Simulation summary

According to r²SCAN, a neutral Pt vacancy in Pt (space group Fm-3m) (27-atom cell) has an average outward breathing displacement of the defect's nearest neighbours of -0.064 Å and a maximum displacement of a host atom from its unrelaxed position of 0.064 Å.
According to PBE, a neutral Rb monovacancy (V_Rb) (12-fold site) in Rb3Mn2Cl7 (space group I4/mmm) (24-atom cell) has an average outward breathing displacement of the defect's nearest neighbours of 0.001 Å and a maximum displacement of a host atom from its unrelaxed position of 0.129 Å.
At the r²SCAN level, a neutral Si monovacancy (V_Si) (site 4 of 8) in GeSi15 (space group Amm2) (32-atom cell) shows an average outward breathing displacement of the defect's nearest neighbours of -0.057 Å and a maximum displacement of a host atom from its unrelaxed position of 0.115 Å.
At the r²SCAN level, a neutral Cd monovacancy (V_Cd) in Cd2ZnS2Se (space group I-4m2) (30-atom cell) shows an average outward breathing displacement of the defect's nearest neighbours of -0.411 Å and a maximum displacement of a host atom from its unrelaxed position of 0.832 Å.
According to PBEsol, a neutral Al vacancy in InAlO3 (space group P63/mmc) (30-atom cell) has an average outward breathing displacement of the defect's nearest neighbours of 0.190 Å and a maximum displacement of a host atom from its unrelaxed position of 0.238 Å.
At the PBEsol level, neutral Al on the Cu site (Al_Cu) in 2H-cuprous aluminate (space group P63/mmc) (32-atom cell) shows an average outward breathing displacement of the defect's nearest neighbours of 0.028 Å and a maximum displacement of a host atom from its unrelaxed position of 0.028 Å.
At the r²SCAN level, a neutral F monovacancy (V_F) in BaZnAsF (space group P4/nmm) (32-atom cell) shows an average outward breathing displacement of the defect's nearest neighbours of 0.170 Å and a maximum displacement of a host atom from its unrelaxed position of 0.188 Å.
At the PBE level, a neutral Si monovacancy (v_Si) (site 1 of 2) in InSi2VO8 (space group I-4m2) (36-atom cell) shows an average outward breathing displacement of the defect's nearest neighbours of 0.235 Å and a maximum displacement of a host atom from its unrelaxed position of 0.700 Å.
According to r²SCAN, a neutral Al monovacancy (V_Al) in InAlPSb (space group Pmm2) (32-atom cell) has an average outward breathing displacement of the defect's nearest neighbours of -0.214 Å and a maximum displacement of a host atom from its unrelaxed position of 0.474 Å.
According to PBE, a neutral K monovacancy (V_K) in potassium tetrafluoroaurate (space group I4/mcm) (24-atom cell) has an average outward breathing displacement of the defect's nearest neighbours of 0.113 Å and a maximum displacement of a host atom from its unrelaxed position of 0.203 Å.
At the PBE+D3(BJ) level, a neutral Se vacancy (site 1 of 4) in WMo3S4Se4 (space group P3m1) (36-atom cell) shows an average outward breathing displacement of the defect's nearest neighbours of -0.032 Å and a maximum displacement of a host atom from its unrelaxed position of 0.033 Å.
At the PBE+D3(BJ) level, a neutral Se monovacancy (V_Se) (site 2 of 7) in Ga8Se7S (space group P3m1) (48-atom cell) shows an average outward breathing displacement of the defect's nearest neighbours of -0.382 Å and a maximum displacement of a host atom from its unrelaxed position of 0.384 Å.
At the r²SCAN level, a neutral Al monovacancy (V_Al) (site 1 of 4) in Mo3Al8 (space group C2/m) (33-atom cell) shows an average outward breathing displacement of the defect's nearest neighbours of -0.049 Å and a maximum displacement of a host atom from its unrelaxed position of 0.258 Å.
At the LDA level, a neutral N monovacancy (v_N) in VMoN2 (space group P63/mmc) (32-atom cell) shows an average outward breathing displacement of the defect's nearest neighbours of 0.035 Å and a maximum displacement of a host atom from its unrelaxed position of 0.070 Å.
According to r²SCAN, neutral Si on the C site (Si_C) (site 4 of 5) in Hf2Si3C5 (space group P3m1) (30-atom cell) has an average outward breathing displacement of the defect's nearest neighbours of 0.276 Å and a maximum displacement of a host atom from its unrelaxed position of 0.293 Å.
At the r²SCAN level, a neutral Ti vacancy (site 1 of 2) in Ti5SiN8 (space group I-4) (28-atom cell) shows an average outward breathing displacement of the defect's nearest neighbours of 0.100 Å and a maximum displacement of a host atom from its unrelaxed position of 0.148 Å.